r2SCAN run on three-Ga-backed As dangling-bond trap near the HfO₂-on-GaAs(110) interface, 1.2 Å into the GaAs from interface 2, the lower (110) face of GaAs against HfO2, total charge 0, reaction: As• + NH3 → As-NH2 + H (remark: one path at one site in one model; the released atom ends up bonded, not free; more than one step, with one saddle converged; not checked against measurements) finished: transition-state energy, E_TS, with the bare neutral dangling bond and NH₃ in the gas phase as the energy zero = 1.85 eV
HSE06 run on SiO2 on Si(110), Si dangling bond (backed by three Si, a centre of the Pb family) near the interface, 0.9 Å into the Si from interface 1, total charge 0, reaction: Si• + NH3 → Si-NH2 + H (remark: one path at one site in one model; the bonds that change differ from those named; the released atom ends up bonded, not free; not checked against measurements) finished: transition-state energy, E_TS, with the bare neutral dangling bond and NH₃ in the gas phase as the energy zero = 0.95 eV
r2SCAN run on unsaturated bond on a Si atom bonded to three other Si atoms, close to the interface of HfO₂ on Si(001), 0.6 Å into the Si from interface 1, the upper (001) face of Si against HfO2, total charge 0, reaction: Si• + NH3 → Si-NH2 + H (remark: one path at one site in one model; the bonds that change differ from those named; the released atom ends up bonded, not free; not checked against measurements) finished: transition-state energy, E_TS, with the bare neutral dangling bond and NH₃ in the gas phase as the energy zero = 1.39 eV